Simulation summary

crystal; case; theory; remark; result
reaction TiBr4* + Si* → TiBr3* + SiBr* on Si/Ti-terminated C54-TiSi2(131) (axes a < b < c); -; harmonic transition-state theory on optB88-vdW//rev-vdW-DF2; the same calculation in rev-vdW-DF2 missed its lab check on barriers; "common logarithm of the rate constant of the forward reaction in s⁻¹ per site, at 200 °C and unit coverages 1.6; common logarithm of the rate constant of the forward reaction in s⁻¹ per site, at 300 °C and unit coverages 3.6; common logarithm of the rate constant of the forward reaction in s⁻¹ per site, at 400 °C and unit coverages 5.0; log10 of the backward rate constant in site⁻¹ s⁻¹ at 300 °C and unit coverages 6.5"
reaction Al(C2H5)(Cp)* → Al(Cp)* + C2H5* on Al/Ni-terminated NiAl(110); -; harmonic transition-state theory on rev-vdW-DF2; this method missed its lab check on barriers; "lg(k_fwd/s⁻¹) at 200 °C 8.5; lg(k_fwd/s⁻¹) at 300 °C 9.1; lg(k_fwd/s⁻¹) at 400 °C 9.5; log10 of the backward rate constant in site⁻¹ s⁻¹ at 300 °C and unit coverages 8.9"
the reaction Ru(acac)* + O* → Ru(CH3C(O)CHC(CH2)O)* + OH* on Ru(10-15); acac: acetylacetonate; harmonic transition-state theory on rev-vdW-DF2; this method missed its lab check on barriers; "common logarithm of the rate constant of the forward reaction in s⁻¹ per site, at 200 °C and unit coverages -1.1; common logarithm of the rate constant of the forward reaction in s⁻¹ per site, at 300 °C and unit coverages 1.2; common logarithm of the rate constant of the forward reaction in s⁻¹ per site, at 400 °C and unit coverages 2.9; log10 of the backward rate constant in site⁻¹ s⁻¹ at 300 °C and unit coverages -1.3"
dissociation of Al(CH3CH(CH2)CH3)Cl* into AlCl* and CH3CH(CH2)CH3* on Al/Sc-terminated Al3Sc(111); -; harmonic transition-state theory on rev-vdW-DF2; this method missed its lab check on barriers; "lg(k_fwd/s⁻¹) at 200 °C 0.6; lg(k_fwd/s⁻¹) at 300 °C 2.8; lg(k_fwd/s⁻¹) at 400 °C 4.3; log10 of the backward rate constant in site⁻¹ s⁻¹ at 300 °C and unit coverages 6.1"
the reaction WO2F* → WOF* + O* on W(110); -; harmonic transition-state theory on r2SCAN+rVV10//rev-vdW-DF2; the same calculation in rev-vdW-DF2 missed its lab check on barriers; "lg(k_fwd/s⁻¹) at 200 °C 12.3; lg(k_fwd/s⁻¹) at 300 °C 12.4; lg(k_fwd/s⁻¹) at 400 °C 12.5; log10 of the backward rate constant in site⁻¹ s⁻¹ at 300 °C and unit coverages 5.9"
elementary step acac* + HCOOH* -> Hacac* + HCOO* on the Mo(110) surface; Hacac: acetylacetone (enol), acac: acetylacetonate; harmonic transition-state theory on optB88-vdW//rev-vdW-DF2; the same calculation in rev-vdW-DF2 missed its lab check on barriers; "common logarithm of the rate constant of the forward reaction in s⁻¹ per site, at 200 °C and unit coverages 8.1; common logarithm of the rate constant of the forward reaction in s⁻¹ per site, at 300 °C and unit coverages 8.9; common logarithm of the rate constant of the forward reaction in s⁻¹ per site, at 400 °C and unit coverages 9.4; log10 of the backward rate constant in site⁻¹ s⁻¹ at 300 °C and unit coverages 11.5"
Al(CH3)Br2* → Al(CH3)Br* + Br* on the Al-terminated Al3Ta(110) surface; -; harmonic transition-state theory on r2SCAN+rVV10//rev-vdW-DF2; the same calculation in rev-vdW-DF2 missed its lab check on barriers; "lg(k_fwd/s⁻¹) at 200 °C 7.4; lg(k_fwd/s⁻¹) at 300 °C 8.3; lg(k_fwd/s⁻¹) at 400 °C 8.9; log10 of the backward rate constant in site⁻¹ s⁻¹ at 300 °C and unit coverages 11.5; log10 of the reaction probability per incident gas molecule at 300 °C 0.0"
the reaction Mo((CH3)3CNH)((CH3)3CN)(NH3)* → Mo((CH3)3CNH)((CH3)3CN)(NH2)* + H* on Mo/N-terminated β-Mo2N(001); -; harmonic transition-state theory on optB88-vdW//rev-vdW-DF2; "the same calculation in rev-vdW-DF2 missed its lab check on barriers; the program warned about an electronic state; the barrier may be too low, as DFT didn't follow the whole path"; "lg(k_fwd/s⁻¹) at 200 °C 5.0; lg(k_fwd/s⁻¹) at 300 °C 6.2; lg(k_fwd/s⁻¹) at 400 °C 7.1; log10 of the backward rate constant in site⁻¹ s⁻¹ at 300 °C and unit coverages 1.2"
the reaction PtCl* → Pt* + Cl* on Si-terminated PtSi(011) (axes b < a < c); -; harmonic transition-state theory on optB88-vdW//rev-vdW-DF2; "the same calculation in rev-vdW-DF2 missed its lab check on barriers; an earlier saddle may be higher"; "lg(k_fwd/s⁻¹) at 200 °C 8.5; lg(k_fwd/s⁻¹) at 300 °C 9.1; lg(k_fwd/s⁻¹) at 400 °C 9.5; log10 of the backward rate constant in site⁻¹ s⁻¹ at 300 °C and unit coverages 6.5"
the reaction HCN* → CN* + H* on Al/Ir-terminated IrAl(110); -; harmonic transition-state theory on RPBE//rev-vdW-DF2; -; "lg(k_fwd/s⁻¹) at 200 °C 6.7; lg(k_fwd/s⁻¹) at 300 °C 7.9; lg(k_fwd/s⁻¹) at 400 °C 8.8; log10 of the backward rate constant in site⁻¹ s⁻¹ at 300 °C and unit coverages 1.0; log10 of the reaction probability per incident gas molecule at 300 °C -4.9"
H-transfer step from adsorbed CH2CHCHCH2 to the Rh(211) surface, CH2CHCHCH2* → CH2CHCCH2* + H*; -; harmonic transition-state theory on rev-vdW-DF2; this method missed its lab check on barriers; "lg(k_fwd/s⁻¹) at 200 °C 3.7; lg(k_fwd/s⁻¹) at 300 °C 5.2; lg(k_fwd/s⁻¹) at 400 °C 6.3; log10 of the backward rate constant in site⁻¹ s⁻¹ at 300 °C and unit coverages 8.4; log10 of the reaction probability per incident gas molecule at 300 °C 0.0"
elementary step SiH2OC(CF3)(CHC(CF3)(O))* → SiH2* + hfac* over Ir(111); hfac: hexafluoroacetylacetonate; harmonic transition-state theory on optB88-vdW//rev-vdW-DF2; "the same calculation in rev-vdW-DF2 missed its lab check on barriers; a pose with a barely broken bond is lower; further bonds break past the saddle"; "lg(k_fwd/s⁻¹) at 200 °C 6.0; lg(k_fwd/s⁻¹) at 300 °C 7.3; lg(k_fwd/s⁻¹) at 400 °C 8.2"